K$_2$ScTlI$_6$ (R3), neutral vacancy on the iodine sublattice (site 2 of 2), 30-site supercell by DD-PBE0 → calculated largest E$_g$ near the Fermi energy 2.950 eV, calculated HOMO-LUMO gap 0.374 eV, total spin magnetic moment of the cell 1 Bohr magnetons, largest atomic spin magnetic moment 0.625 Bohr magnetons
ordered AlTa$_{0.5}$Nb$_{0.5}$O$_4$ (Cm), substitutional zinc on the aluminum site (site 1 of 2), sublattice concentration 1/8 by DD-r2SCANH → calculated largest E$_g$ near the Fermi energy 3.924 eV, calculated HOMO-LUMO gap 2.311 eV, total spin magnetic moment of the cell 1 Bohr magnetons, largest atomic spin magnetic moment 0.525 Bohr magnetons
BeCdSe2 (P-4m2) by hybrid DFT (HSE06) → calculated largest E$_g$ near the Fermi energy 2.503 eV, calculated HOMO-LUMO gap 2.503 eV
PbGe$_2$F$_6$ (C2/m), neutral lead self-interstitial, 36-site supercell by DFT (LDA) → calculated largest E$_g$ near the Fermi energy 1.218 eV, calculated HOMO-LUMO gap 0.526 eV
TiSnS$_2$Se$_2$ (P$\bar{3}$m1) by HSE06+D3(BJ) → calculated largest E$_g$ near the Fermi energy 0.644 eV, calculated HOMO-LUMO gap 0.644 eV
CaH$_4$SeO$_6$ (C2/c) by hybrid DFT (HSE06) → calculated largest E$_g$ near the Fermi energy 6.264 eV, calculated HOMO-LUMO gap 6.264 eV
ordered ZnSe$_{0.4}$Te$_{0.6}$ (Imm2), neutral vacancy on the zinc sublattice (next to 3 Se and 1 Te), 30-site supercell by DFT (r2SCAN) → calculated largest E$_g$ near the Fermi energy 1.718 eV, calculated HOMO-LUMO gap 0.000 eV
In$_4$Al$_3$P$_6$As (P1), neutral arsenic on the phosphorus site (site 3 of 6), 28-site supercell by DFT (LDA) → calculated largest E$_g$ near the Fermi energy 1.164 eV, calculated HOMO-LUMO gap 1.164 eV
BaB2GeO6 (R-3) by RS-DDH → calculated largest E$_g$ near the Fermi energy 7.603 eV, calculated HOMO-LUMO gap 7.603 eV
ordered LiTa$_{0.5}$Nb$_{0.5}$O$_3$ (P4mm), substitutional tungsten on the niobium site, sublattice concentration 1/4 by MS-B86bl → calculated largest E$_g$ near the Fermi energy 2.066 eV, calculated HOMO-LUMO gap 0.000 eV
wurtzite-stannite Cu2HgGeS4 (Pmn21), Te substituting for S (site 2 of 3), 1 in 16 by r2SCANh+SOC → calculated largest E$_g$ near the Fermi energy 0.928 eV, calculated HOMO-LUMO gap 0.928 eV [experimental value: undoped Cu2HgGeS4 (high-temperature orthorhombic, Pmn21): band gap 1.6 eV]
ordered Sc$_{0.25}$Ga$_{0.125}$Al$_{0.625}$N (Cm) by mTASK → calculated largest E$_g$ near the Fermi energy 4.884 eV, calculated HOMO-LUMO gap 4.884 eV